Calculated properties

At the optB88-vdW level, HfS₄Ti (P3̄m1) (+2.4% uniaxial strain along [0001]) shows a directional harmonic mean hole mass ⟨1/mh*⟩⁻¹ of 0.232 m_e, an E_strain of 1.507 meV atom⁻¹ and a uniaxial stress (tension positive) of 0.898 GPa. According to GGA-PBE, Al6P2As3Sb (Cm) has a directional harmonic mean hole mass ⟨1/mh*⟩⁻¹ of 0.292 m_e. According to LDA, BaSrZr2O6 (P4/mmm) (+3.6% biaxial strain in the (001) plane, other dimensions held) (remark: doubtful) has a directional harmonic mean hole mass ⟨1/mh*⟩⁻¹ of 1.299 m_e. According to GGA-PBE, beta-NOTa (+1.5% uniaxial strain along [100]) (remark: doubtful) has a directional harmonic mean hole mass ⟨1/mh*⟩⁻¹ of 1.161 m_e. At the GGA-PBEsol level, Ba3AlPO7 (P63mc) shows a directional harmonic mean hole mass ⟨1/mh*⟩⁻¹ of 1.351 m_e. At the GGA-PBEsol level, As₄Mg₄RbSc (P2/m) (+2% biaxial strain in the (001) plane) shows a directional harmonic mean hole mass ⟨1/mh*⟩⁻¹ of 0.219 m_e, an E_strain of 5.454 meV atom⁻¹ and a mean in-plane stress (negative in compression) of 1.846 GPa. According to GLLB-SC, CdMg3S3Te (P3m1) (-1% biaxial strain in the (0001) plane) has a directional harmonic mean hole mass ⟨1/mh*⟩⁻¹ of 0.503 m_e. At the GGA-PBEsol level, AlAs₄Ga₃ (Pmm2) (-1% biaxial strain in the (100) plane) shows a directional harmonic mean hole mass ⟨1/mh*⟩⁻¹ of 0.122 m_e, an E_strain of 2.298 meV atom⁻¹ and a mean in-plane stress (negative in compression) of -1.534 GPa. At the GGA-PBEsol level, GaAl2N3 (P3m1) (-0.75% biaxial strain in the (10-10) plane) (remark: doubtful) shows a directional harmonic mean hole mass ⟨1/mh*⟩⁻¹ of 0.576 m_e. At the LDA level, Mg3Zn2O5 (R-3m) shows a directional harmonic mean hole mass ⟨1/mh*⟩⁻¹ of 1.165 m_e. At the r²SCAN level, CdGeO3 (R-3c) (+2% biaxial strain in the (0001) plane, other dimensions held) shows a directional harmonic mean hole mass ⟨1/mh*⟩⁻¹ of 2.061 m_e, an E_strain of 13.66 meV atom⁻¹ and a mean in-plane stress (negative in compression) of 10.42 GPa. According to GGA-PBEsol, MgO₂Zn (P3m1) (-1.2% biaxial strain in the (0001) plane) has a directional harmonic mean hole mass ⟨1/mh*⟩⁻¹ of 0.805 m_e, an E_strain of 2.913 meV atom⁻¹ and a mean in-plane stress (negative in compression) of -3.105 GPa. At the rSCAN level, sulfur diiodide (SI₂) (P4₂/mnm) (on the lattice of SeI2) shows a directional harmonic mean hole mass ⟨1/mh*⟩⁻¹ of 2.078 m_e. At the GGA-PBE level, AlGaO₃ (R3̄c) shows a directional harmonic mean hole mass ⟨1/mh*⟩⁻¹ of 0.816 m_e. At the r2SCAN+D3(BJ) level, Ta2O5 (Pmmn) (-1.5% biaxial strain in the (100) plane, other dimensions held) shows a directional harmonic mean hole mass ⟨1/mh*⟩⁻¹ of 2.109 m_e. According to LDA, Br₇Ga₄ (R3̄m) has a directional harmonic mean hole mass ⟨1/mh*⟩⁻¹ of 1.888 m_e. At the WC level, Al₂O₆SrZr (R32) (remark: doubtful) shows a directional harmonic mean hole mass ⟨1/mh*⟩⁻¹ of 1.938 m_e. According to GFN1-xTB (tight binding), AgBr (F-43m) (+1.5% biaxial strain in the (001) plane, other dimensions held) has a directional harmonic mean hole mass ⟨1/mh*⟩⁻¹ of 1.248 m_e, an E_strain of 3.334 meV atom⁻¹ and a mean in-plane stress (negative in compression) of 1.095 GPa. In the lab, unstrained AgBr (Fm-3m) shows a hole mass of 1.71 m_e (single crystal, polaron mass; one of two values from band anisotropy, cyclotron resonance). At the PBEsol+D3(BJ) level, AlIn₃N₄ (Pm) (+1.5% biaxial strain in the (001) plane) shows a directional harmonic mean hole mass ⟨1/mh*⟩⁻¹ of 0.189 m_e. At the r²SCAN level, Al₅In₃P₈ (Cm) shows a directional harmonic mean hole mass ⟨1/mh*⟩⁻¹ of 0.326 m_e. At the rVV10 level, WMo3Se4Te4 (Imm2) (+2.25% biaxial strain in the (010) plane, other dimensions held) shows a directional harmonic mean hole mass ⟨1/mh*⟩⁻¹ of 1.187 m_e and a mean in-plane stress (negative in compression) of 3.431 GPa. According to PBE+D3(BJ), W2Mo2Se7Te (P3m1) has a directional harmonic mean hole mass ⟨1/mh*⟩⁻¹ of 1.284 m_e. According to AM05, Li2TaNbO6 (C2) (remark: doubtful) has a directional harmonic mean hole mass ⟨1/mh*⟩⁻¹ of 1.415 m_e. At the LDA level, Cd₃SeTe₃Zn (R3m) (at 1.5 GPa) shows a directional harmonic mean hole mass ⟨1/mh*⟩⁻¹ of 0.163 m_e.